Calculated properties

Within r2SCAN meta-GGA, IrMg₂Sc₃ [Cmmm, no. 65] is found to have a resistivity times mean free path along worst axis of 34.8 ×10⁻¹⁶ Ω m².

PdIr₃Y₄ [P4/mmm, no. 123] was studied in r2SCAN meta-GGA, where its states at Fermi level with spin-orbit coupling equals 0.47 per eV per atom.

Within r2SCAN+rVV10, Bi₃Sr₈AsI₄ [R3̄m, no. 166] is found to have a formation energy of -1.52 eV/atom.

Ir₂RuFe [P4/mmm, no. 123] was studied in r2SCAN meta-GGA, where its unscreened plasma energy of free electrons equals 5.21 eV, its least unscreened plasma energy over polarisations equals 3.30 eV, its plasmonic quality −ε1/ε2 at 633 nm equals 0.34, its sunlight absorbed by an opaque piece equals 26 %, its daylight through a 10 nm film equals 9 % and its width of hyperbolic range equals 0.00 eV.